[r2SCAN meta-GGA] TaNb2 (I4/mmm): V_zz at the Ta nucleus = 1.39 ×10²¹ V/m², η of the EFG at Ta = 0.00, magnitude of e²qQ/h at the Ta site = 106 MHz, highest-frequency Ta NQR line = 22.8 MHz, V_zz at the Nb nucleus = -0.41 ×10²¹ V/m², η of the EFG at Nb = 0.00